DFT-r2SCAN run on Sr2MgPt7P3 [I-4m2] finished: colour CIELAB (L*) = 78, colour CIELAB (a*) = 1, colour CIELAB (b*) = 7, colour CIELAB (C*) = 7
DFT-r2SCAN run on MgCu3Au4 [Pmma] finished: colour CIELAB (L*) = 87, colour CIELAB (a*) = 1, colour CIELAB (b*) = 12, colour CIELAB (C*) = 12
DFT-r2SCAN run on AgLa2Pt [P2_1/m] finished: colour CIELAB (L*) = 74, colour CIELAB (a*) = 4, colour CIELAB (b*) = 7, colour CIELAB (C*) = 8
DFT-r2SCAN run on AgGaLa2 [P4/mmm] finished: colour CIELAB (L*) = 81, colour CIELAB (a*) = 2, colour CIELAB (b*) = 5, colour CIELAB (C*) = 5
DFT-r2SCAN run on BaGa4Ni6 [P-6m2] finished: colour CIELAB (L*) = 79, colour CIELAB (a*) = -1, colour CIELAB (b*) = 8, colour CIELAB (C*) = 8
DFT-r2SCAN run on Al3NiY [Pnma] finished: colour CIELAB (L*) = 75, colour CIELAB (a*) = 4, colour CIELAB (b*) = -3, colour CIELAB (C*) = 5
DFT-r2SCAN run on AuGaGe [P6_3mc] finished: colour CIELAB (L*) = 76, colour CIELAB (a*) = -2, colour CIELAB (b*) = -7, colour CIELAB (C*) = 8
DFT-r2SCAN run on AlBa2In3Zn4 [P-4m2] finished: colour CIELAB (L*) = 79, colour CIELAB (a*) = 2, colour CIELAB (b*) = -1, colour CIELAB (C*) = 2